- Zn<sub>4</sub>Hg<sub>4</sub>Se<sub>5</sub>S<sub>3</sub> in No. 1: r²SCAN hole mass (harmonic mean over directions) 0.207 m_e, highest zone-centre vibration of the computed cell 307.1 cm⁻¹, energy of mixing from HgZnS2 and HgZnSe2 in the Pna21 structure 1.752 meV/atom
- WLuN<sub>3</sub> in No. 11: rev-vdW-DF2 hole mass (harmonic mean over directions) 0.690 m_e
- NiZnO<sub>2</sub> in No. 47: PBEsol (remark: doubtful) hole mass (harmonic mean over directions) 1.479 m_e
- ScZn2SbSO5 in P1: r²SCAN+rVV10 hole mass (harmonic mean over directions) 1.308 m_e, energy of mixing from ScZn2SbO6 and ScZn2SbS6 in the R3 structure 61.03 meV/atom
- HgZn4Se3Te2 in Imm2: LDA hole mass (harmonic mean over directions) 0.119 m_e
- AlIn<sub>3</sub>O<sub>6</sub> in No. 187: PBEsol (remark: doubtful) hole mass (harmonic mean over directions) 4.297 m_e
- BiAl₂SbO₈ in Cmmm: r²SCAN+rVV10 hole mass (harmonic mean over directions) 1.333 m_e
- CeNI in No. 129: r²SCAN+D3(BJ) hole mass (harmonic mean over directions) 0.647 m_e
- Ba<sub>4</sub>PoTe<sub>3</sub> in No. 221: HSE06 hole mass (harmonic mean over directions) 0.373 m_e, shear modulus (Hill average) 17.17 GPa, Young's modulus (Hill average) 43.10 GPa, highest zone-centre vibration of the computed cell 95.71 cm⁻¹, energy of mixing from BaPo and BaTe in the Fm-3m structure 3.015 meV/atom, Poisson's ratio (Hill average) 0.256
- Ba<sub>4</sub>PI<sub>2</sub>Br<sub>3</sub> in No. 8: PBEsol (remark: doubtful) hole mass (harmonic mean over directions) 2.580 m_e
- wolframite-type MgMoO4 in P2/c: LDA (remark: doubtful) hole mass (harmonic mean over directions) 2.922 m_e
- SnPbCdS<sub>3</sub> in No. 31: HLE16 hole mass (harmonic mean over directions) 0.605 m_e